{"formula": "Al1 Ni3", "sg": "Cmmm", "xc": "DFT (PBEsol)", "average volume per atom [Å³/atom]": 11}
{"formula": "Co1 Hf5 Zn4", "sg": "P4/mmm", "xc": "HSE06 hybrid DFT", "ΔE_f [eV per atom]": -0.1}
{"formula": "Ru4Pd4Ni", "sg": "I4/mmm", "xc": "r2SCAN meta-GGA", "average DOS within approximately ±0.2 eV of the Fermi level [states/eV per atom]": 1.427}
{"formula": "Ba2Sc2O5", "sg": "C2/m", "xc": "HSE06 hybrid DFT", "calculated E_g (direct) [eV]": 5.419}
{"formula": "Np2 S5", "sg": "P4_2/nmc", "xc": "DFT (PBEsol)", "ΔE_f [eV per atom]": -1.1}
{"formula": "FeNi8Au2", "sg": "C2/m", "xc": "EAM (force field)", "average volume per atom [Å³/atom]": 12}
{"formula": "ordered SrCd0.5Zn0.5OSe", "sg": "P3m1", "xc": "BLYP", "harmonic average of the effective mass of holes over crystal directions [m0]": 0.460}
{"formula": "Ga1 Mn1 Os6", "sg": "P-6m2", "xc": "MACE-MPA-0 (machine-learned potential)", "c44 [GPa]": 110.9, "Poisson's ratio (Hill)": 0.316, "longitudinal sound velocity v_l (polycrystalline) [km/s]": 5.104, "polycrystalline transverse sound velocity [km/s]": 2.650, "Θ_D (elastic) [K]": 367.4}
{"formula": "Ta2TiSiC4", "sg": "P3m1", "case": "P3m1 order with 20% unlike pairs", "xc": "r2SCAN meta-GGA", "density ρ [g/cm³]": 7.820, "average distance from each atom to its closest neighbor [Å]": 2.000, "lattice parameter along the a axis [Å]": 3.287, "c-axis lattice parameter [Å]": 22.06}
{"formula": "In2 N6 Sc3 Y1", "sg": "Amm2", "case": "-1.2% isotropic strain within the (001) plane", "xc": "HSE06 hybrid DFT", "calculated E_g (direct) [eV]": 2.023}
{"formula": "ordered Mg0.5Zn0.5S0.75Se0.25", "sg": "P3m1", "xc": "DFT (PBEsol)", "calculated energy band gap [eV]": 1.8}
{"formula": "Cr1 Hf5 N6", "sg": "C2/m", "xc": "HSE06 hybrid DFT", "remark": "not the ground state", "ΔE_f [eV per atom]": -1.5}
{"formula": "C1 V2 W1", "sg": "Cmcm", "xc": "MACE-MPA-0 (machine-learned potential)", "Voigt–Reuss–Hill shear modulus [GPa]": 78.48, "Young's modulus (Voigt–Reuss–Hill average) [GPa]": 214.7, "Poisson's ratio (Hill)": 0.368, "longitudinal sound velocity v_l (polycrystalline) [km/s]": 5.906, "polycrystalline transverse sound velocity [km/s]": 2.703, "Θ_D (elastic) [K]": 401.7}
{"formula": "BaNiSi", "sg": "P213", "xc": "PET-OMat-S (machine-learned potential)", "longitudinal sound velocity v_l (polycrystalline) [km/s]": 4.063, "polycrystalline transverse sound velocity [km/s]": 2.034, "Θ_D (elastic) [K]": 238.7}
{"formula": "Ag1 C2 N3", "sg": "Pnma", "case": "-3% isotropic strain within the (001) plane", "xc": "r2SCAN meta-GGA", "remark": "doubtful", "average electron effective mass [m0]": 0.79}
{"formula": "AgAuS2", "sg": "C2/m", "xc": "r2SCAN+D3(BJ)", "lattice parameter along the a axis [Å]": 7.541, "lattice parameter b [Å]": 3.520, "c-axis lattice parameter [Å]": 6.575, "density ρ [g/cm³]": 7.656, "average distance from each atom to its closest neighbor [Å]": 2.390, "cell angle beta (conventional cell) [degrees]": 113.5}